## CuPt-ordered GaAlAs2 (11-20), 8.0 Å thick film
revPBE results
remark: doubtful: it includes the strain energy of another functional's geometry
specific surface energy: 0.54 J m⁻²

## monoclinic Mg2Zn4S3Te3 (010) (Cm), 18.5 Å thick film
PBEsol+D3(BJ) results
remark: doubtful: it includes the strain energy of another functional's geometry
specific surface energy: 0.46 J m⁻²

## rhombohedral Ga2Al3As5 (11-20) (R3m), 8.1 Å thick film
PBEsol results
remark: doubtful: it includes the strain energy of another functional's geometry
specific surface energy: 0.79 J m⁻²

## monoclinic Al2B3P5 (010) (Cm), 5.1 Å thick film
PET-MAD-S 1.6 (machine-learned potential) results
specific surface energy: 1.18 J m⁻²

## PdAu (P4/nmm), (100) surface, 4.3 Å film
r2SCAN results
remark: doubtful: it includes the strain energy of another functional's geometry
specific surface energy: 1.49 J m⁻²

## EuGe2-type calcium disilicide (11-20) (P-3m1), 11.6 Å thick film
LDA (VWN) results
remark: doubtful: it includes the strain energy of another functional's geometry
specific surface energy: 1.01 J m⁻²

## monoclinic TiGeSi (001) (P2/c), 6.5 Å thick film
PBEsol results
specific surface energy: 1.92 J m⁻²

## IrSbTe (Pca21), (100) surface, 6.4 Å film
PET-OMat-S (machine-learned potential) results
specific surface energy: 0.88 J m⁻²

## monoclinic Ni2Cu5 (100) (C2/m), 7.9 Å thick film
EAM (force field) results
specific surface energy: 2.55 J m⁻²

## CuPt-ordered In2PAs (11-20), 6.3 Å thick film
PBEsol results
specific surface energy: 0.64 J m⁻²

## cubic CuSe2 (copper diselenide) (Pa-3), (001) facet, 6.1 Å thick film
LDA results
remark: doubtful: it includes the strain energy of another functional's geometry
specific surface energy: 0.39 J m⁻²

## CuPt-ordered InAlP2 (11-20), 6.0 Å thick film
AM05 results
remark: doubtful: it includes the strain energy of another functional's geometry
specific surface energy: 0.81 J m⁻²

## rhombohedral Sr2F3Cl (11-20) (R3m), 6.3 Å thick film
PET-MAD-S 1.6 (machine-learned potential) results
specific surface energy: 0.58 J m⁻²

## FeB-type HfSi (Pnma), (100) surface, 3.4 Å film
PBE results
remark: doubtful: it includes the strain energy of another functional's geometry
specific surface energy: 2.45 J m⁻²

## MgZn3O4 (Amm2), (010) surface, 7.9 Å film
rigid-ion Morse (force field) results
specific surface energy: 2.92 J m⁻²

## orthorhombic ZrTiSi2 (100) (Pmn21), 7.4 Å thick film
PET-OMAD-S (machine-learned potential) results
specific surface energy: 2.04 J m⁻²

## tetragonal HfZrCu (100) (I4mm), 9.5 Å thick film
PET-MAD-S 1.6 (machine-learned potential) results
specific surface energy: 2.12 J m⁻²

## hcp Co (P63/mmc), (0001) surface, 6.0 Å film
PBEsol results
remark: doubtful: it includes the strain energy of another functional's geometry
specific surface energy: 2.57 J m⁻²
experiment: Co (β (HCP), P63/mmc): mean surface energy 2.1 J/m²

## ZrO2 (P42/nmc), (100) surface, 3.6 Å film
PBE results
specific surface energy: 0.76 J m⁻²
experiment: ZrO2 (tetragonal, P42/nmc): mean surface energy 0.9 J/m² (powder, nanostructure, surface enthalpy, nanocrystalline, area from XRD crystallite size, oxide melt solution calorimetry)

## orthorhombic HfTiSi2 (010) (Pmc21), 15.3 Å thick film
PBEsol results
specific surface energy: 2.62 J m⁻²

## D019 Mg3Sn (0001), 7.8 Å thick film
PBE results
remark: doubtful: it includes the strain energy of another functional's geometry
specific surface energy: 0.53 J m⁻²

## SrCdSnH2 (P3m1), (11-20) surface, 14.2 Å film
LDA results
remark: doubtful: it includes the strain energy of another functional's geometry
specific surface energy: 0.71 J m⁻²

## rhombohedral aluminium carbide (10-11), 11.5 Å thick film
PBEsol results
remark: doubtful: it includes the strain energy of another functional's geometry
specific surface energy: 1.74 J m⁻²

## hexagonal HfZrN2 (11-20) (P-6m2), 7.9 Å thick film
PET-OMat-S (machine-learned potential) results
specific surface energy: 1.94 J m⁻²